Compound	Space group	Functional	Remark	Maximum atom-resolved spin moment [Bohr magnetons]
Ba4CrCuF12	C2/m	r2SCAN	doubtful: two programs disagree under PBEsol	2.864